First-principles data

Task: estimate the HISS result for monoclinic V3HfS3Se5 in Pm.
Answer: calculated band gap Eg 0.00 eV

Q: What does PBEsol+SOC give for magnetite (Fe3O4) in Fd-3m?
A: The net spin moment is 1.83 μB per atom.
Measurements on Fe3O4 (Fd-3m) find a saturation moment per atom of 0.586 μB (approximate).